Computed values

crystal	space group	system	functional	ΔEf [eV]
ZrSnPt2S8	P-3m1	neutral Pt-on-S antisite (site 2 of 4), 36-atom cell, from the pure elements	r²SCAN+D3(BJ)	1.45
Ti2Mo6CN3	C2	neutral vacant Mo site (Va(Mo)) (next to 3 N), 36-atom cell, from the pure elements	PBEsol	2.73